First-principles data

monoclinic sodium hafnium telluride (Na₂HfTe₃) in C2/m, no. 12 | r2SCAN+rVV10 | ΔHf -1.09 eV/atom
orthorhombic LaPd₄Au intermetallic in Cmmm, no. 65 | r²SCAN | ΔHf -0.65 eV/atom